Simulation summary

Q: What does TASK give for V_As near the Al2O3/As-terminated GaAs(001) interface (d = 0.7 Å from interface 1 on the GaAs side, upper GaAs (001) face with As termination contacting Al2O3, 2×Al + 2×Ga coordination) (remark: one site in one model; shallow levels aren't counted; includes a wider rearrangement of the stack; the defect moves or rebonds away from this site; the carrier is trapped on other atoms nearby)?
A: The lowest-energy charge state with the Fermi level at the GaAs valence band edge is 0.00 e and the favored charge state under n-type-limit conditions, E_F = E_C of GaAs is -2 e.